Computed values

crystal; symmetry; system; functional; remark; result
TiWO5; I4mm; in the unit cell of SnWO5; TASK; doubtful; m_e* 0.47 m_0
Te3MoO12; R-3; biaxially strained by -0.5% in the (0001) plane; optB88-vdW; -; m_e* 0.57 m_0
WSbI; P-6m2; -; DFT-LDA; -; E_form 0.39 eV/atom
Fe2Co2Pd; I4mm; biaxially strained by +2.25% in the (100) plane; EAM (force field); -; V/N 12.1 A^3/atom
WSe3; P4/nmm; -; PET-OMAD-S (machine-learned potential); -; "elastic stiffness coefficient c11 68.71 GPa; elastic stiffness coefficient c12 56.43 GPa; elastic stiffness coefficient c13 11.54 GPa; elastic stiffness coefficient c33 12.81 GPa; elastic stiffness coefficient c44 -2.11 GPa"
Na3InF6; Fm-3m; pressure: 10 GPa; DFT-LDA; without LO-TO splitting; highest Γ-point phonon frequency 685 cm⁻¹
NaVO2; C2/m; biaxially strained by +0.8% in the (100) plane; GGA-PBEsol; -; calculated band gap E_g 0.00 eV
Cu5Zn; P-3m1; biaxially strained by -1.2% in the (11-20) plane; GGA-PBEsol; -; lattice strain Δd/d_0 of the (11-20) planes 1.312 %